Computed values

NbTaVC3 [No. 164] by r2SCAN+rVV10 => formation energy -0.65 eV/atom
InAl2Rh [No. 119] by DFT-LDA => formation energy -0.26 eV/atom
AlAuTe2 [No. 122] by HSE => formation energy -0.41 eV/atom
AlAuTa2 [No. 139] by SCAN => formation energy -0.40 eV/atom
In3WNb2Hf6 [No. 65] by GGA-PBEsol => formation energy -0.16 eV/atom
Ag4SiGeSe6 [Cm] by r²SCAN => formation energy -0.25 eV/atom
WHfS4 [P-6m2] by rVV10 => formation energy -1.11 eV/atom
GaMg2 [No. 189] by TPSS (remark: doubtful: it includes the strain energy of another functional's geometry) => formation energy -0.16 eV/atom [expt.: GaMg2 (P-62c): formation enthalpy = -35.1 kJ/mol (referred to solid Mg and solid Ga)]
antimony selenide [No. 11] by r2SCAN+rVV10 (remark: doubtful: it relaxed to a cell whose proportions differ from the given one's by over 8%) => formation energy -0.24 eV/atom [expt.: Sb2Se3 (orthorhombic, Pnma): formation enthalpy = -127 kJ/mol]
AlInSi2 [No. 123] by PET-MAD-S 1.6 (machine-learned potential) => formation energy 0.39 eV/atom
Cd2BeO3 [No. 44] by MACE-MPA-0 (machine-learned potential) => formation energy -1.59 eV/atom
Ir2SrAs2 [No. 139] by SevenNet-0 (machine-learned potential) => formation energy -0.64 eV/atom
Ti2MoAlN2 [Imm2] by DFT-LDA => formation energy -1.27 eV/atom
Al2NP [P3m1] by r²SCAN => formation energy -0.84 eV/atom
AgBa2LiBr6 [No. 146] by MACE-MPA-0 (machine-learned potential) => formation energy -1.81 eV/atom
Ga3AlIn2N6 [No. 1] by SOGGA11 => formation energy -0.26 eV/atom
LuCu2O4 [I41/a] by MACE-MPA-0 (machine-learned potential) => formation energy -1.85 eV/atom
PtHf2Se2S2Te2 [No. 8] by DFT-LDA (remark: doubtful: it includes the strain energy of another functional's geometry) => formation energy -0.91 eV/atom
Au6NbTa2 [No. 166] by PET-MAD-S 1.6 (machine-learned potential) => formation energy -0.10 eV/atom
MgBa2Cl6 [No. 189] by DFT-LDA (remark: doubtful: it includes the strain energy of another functional's geometry) => formation energy -2.43 eV/atom
InNaTe2 [No. 115] by r²SCAN => formation energy -0.73 eV/atom
AuCuGa4 [P4/mmm] by PET-OMat-S (machine-learned potential) => formation energy -0.16 eV/atom
NiCo4Sc5 [No. 123] by DFT-LDA (remark: doubtful: it includes the strain energy of another functional's geometry) => formation energy -0.40 eV/atom
AlPtO4 [No. 65] by WC => formation energy -1.56 eV/atom